Calculations on Ca3Al2As4 (C2/c) (-1.2% biaxial strain in the (010) plane) with DSH yield a computed band gap of 1.83 eV.
With HSE06, we obtain for LuSBr (Pmmn, No. 59) (lattice fixed to that of TbSBr) a computed smallest direct gap of 4.015 eV.
With r2SCAN, we obtain for Bi2Au2RbCs3 (Pm, No. 6) a mean distance from the Bi site to its 2 nearest neighbours of 2.744 Å.
With r2SCAN+D3(BJ)-ATM, we obtain for Sc2C (P-3m1, No. 164) ((0001) plane strained biaxially by -0.5%) a density of states within about 0.2 eV of the Fermi level of 0.745 states/eV per atom, a mean Fermi velocity of 2.213 10⁵ m/s, an energy relative to the unstrained cell of 0.735 meV/atom and a mean in-plane stress, positive in tension of -1.317 GPa.
Calculations on L12 CdPt3 ((001) plane strained biaxially by +1.6%) with PET-MAD-S 1.6 (machine-learned potential) (remark: without LO-TO splitting) yield a top optical phonon of 185 cm⁻¹.
With MACE-MPA-0 (machine-learned potential), we obtain for Nb2Zr2CO3 (Cmmm, No. 65) (remark: doubtful: it relaxed to a cell whose proportions differ from the given one's by over 8%) a shear modulus (Hill average) of 53.06 GPa, a Young's modulus (Hill average) of 146.8 GPa, a Poisson's ratio (Hill average) of 0.383, a longitudinal speed of sound in a polycrystal of 6.151 km/s, a transverse speed of sound in a polycrystal of 2.679 km/s and an elastic Debye temperature of 393.2 K.
With PBEsol, we obtain for CoVGe (P6_3/mmc, No. 194) ((0001) plane strained biaxially by -2.4%) (remark: doubtful: the average over energy may be far from the value at the Fermi level itself, and can even change the other way) a density of states within about 0.2 eV of the Fermi level of 1.032 states/eV per atom.
With SevenNet-l3i5 (machine-learned potential), we obtain for Li2Cd2PAs (R3m) (remark: without LO-TO splitting) a top optical phonon of 271 cm⁻¹.
Calculations on cubic Fe3O4 (at 5 GPa) with r2SCAN yield a lowest optical phonon at the zone centre (negative if imaginary) of 134.7 cm⁻¹.
Calculations on Mg2BaCs2S4 (C2/m, No. 12) with r2SCAN yield a mean distance from the Ba site to its 6 nearest neighbours of 3.164 Å.
With r2SCAN, we obtain for AlFeReCr (Pmmm, No. 47) a density of states within about 0.4 eV of the Fermi level of 0.799 states/eV per atom and a highest zone-centre vibration of the computed cell of 443.5 cm⁻¹.
With TM, we obtain for AuNbTi2 (P4/mmm, No. 123) (lattice fixed to that of Zr2NbAu) a density of states within about 0.2 eV of the Fermi level of 1.307 states/eV per atom and a mean Fermi velocity of 2.894 10⁵ m/s.
Calculations on Co3RuY2 (R-3m, No. 166) (lattice fixed to that of Sc2RuCo3) with HSE06 (remark: doubtful; without LO-TO splitting) yield a top optical phonon of 314 cm⁻¹.
Calculations on As2S2Te (R3m, No. 160) with LDA yield an energy of formation of -0.15 eV per atom.
Calculations on HgMg3Te4 (P-43m, No. 215) ([001] axis strained uniaxially by +3%) with r2SCAN+D3(BJ) yield a volume of 33.7 Å³ per atom.
With HSE06, we obtain for NiCoTaHf (Amm2, No. 38) an energy of formation of -0.20 eV per atom.
Calculations on β-PbO2 (P42/mnm) (+0.5% biaxial strain in the (110) plane) with LDA yield an energy relative to the unstrained cell of 0.825 meV/atom and a mean in-plane stress, positive in tension of 1.966 GPa.
Calculations on Ga2B4As3Sb3 (P3m1) (+2% biaxial strain in the (0001) plane, other dimensions held) with PET-OMat-S (machine-learned potential) yield a lowest optical phonon at the zone centre (negative if imaginary) of 45.44 cm⁻¹.
Calculations on Ag2SrTe2 (P-3m1, No. 164) with HISS+SOC (remark: doubtful: the cell is unstable against strain in DFT) yield a shear modulus (Hill average) of 11.43 GPa, a Young's modulus (Hill average) of 31.45 GPa, an elastic constant C11 of 69.12 GPa, an elastic constant C12 of 29.94 GPa, an elastic constant C13 of 28.35 GPa and an elastic constant C33 of 67.19 GPa.
With LDA, we obtain for PdNb2 (Fmmm, No. 69) ((100) plane strained biaxially by -1%) a density of states within about 0.2 eV of the Fermi level of 0.670 states/eV per atom, a mean Fermi velocity of 5.204 10⁵ m/s, an energy relative to the unstrained cell of 1.676 meV/atom and a mean in-plane stress, positive in tension of -1.555 GPa.
Calculations on AlBrI2 (P-1, No. 2) with HSE06+D3 yield a computed smallest direct gap of 4.321 eV.
With PET-MAD-S 1.6 (machine-learned potential), we obtain for ScMgNO (P4/mmm, No. 123) ([001] axis strained uniaxially by +1.2%) a volume of 10.6 Å³ per atom.
Calculations on SnTi2SSe5 (P3m1, No. 156) with GAM yield a computed band gap of 0.00 eV.
Calculations on wurtzite-derived Mg2SbN3 ([001] axis strained uniaxially by -1.6%) with PBEsol yield a volume of 13.5 Å³ per atom.
With PBEsol, we obtain for Fe5MnP (P4/mmm, No. 123) (remark: doubtful) a density of states within about 0.2 eV of the Fermi level of 1.024 states/eV per atom, a spin polarisation near the Fermi level of -26.82 % and a largest spin moment on one atom of 2.272 μB.
Calculations on NbTaSi2C4 (P3m1, No. 156) ((10-10) plane strained biaxially by -3%) with HSE06 yield a volume of 11.7 Å³ per atom.
With PET-OMAD-S (machine-learned potential), we obtain for Hf4GeC3 (Pm-3m, No. 221) a transverse speed of sound in a polycrystal of 3.111 km/s and an elastic Debye temperature of 427.2 K.
With HSE06, we obtain for RePt3 (I4/mmm) a volume of 14.8 Å³ per atom.
Calculations on Ag4Pd2Ca (I4/mmm, No. 139) with PET-OMAD-S (machine-learned potential) yield a shear modulus (Hill average) of 33.39 GPa, a Young's modulus (Hill average) of 90.59 GPa, an elastic constant C11 of 138.0 GPa, an elastic constant C12 of 106.6 GPa, an elastic constant C13 of 69.41 GPa and an elastic constant C33 of 181.6 GPa.
Calculations on CB4Cl6O (R3m, No. 160) (at 1.5 GPa) with r2SCAN+D3(BJ) yield a lowest optical phonon at the zone centre (negative if imaginary) of 40.01 cm⁻¹.
With r2SCAN+D4, we obtain for BaLiSeH (P4/nmm, No. 129) a volume of 23.1 Å³ per atom.
With LDA, we obtain for TiHf3Se5Te3 (P3m1, No. 156) a density of states within about 0.4 eV of the Fermi level of 0.308 states/eV per atom.